Simulation summary

rev-vdW-DF2 gives the surface reaction TaCl5* + AlH3* ⟶ AlH3Cl* + TaCl4* on the Al-terminated Al3Ta(110) slab a Ta–Cl distance in the transition state, breaking bond of 3.27 Å, a Cl···Al distance in the TS geometry (bond making) of 2.68 Å, an absolute value of the transition-state imaginary frequency, frozen slab of 77 1/cm, a net QTAIM charge on the adsorbate in the transition state of -2.78 e and a change in forward activation energy on including zero-point energy of -0.01 eV.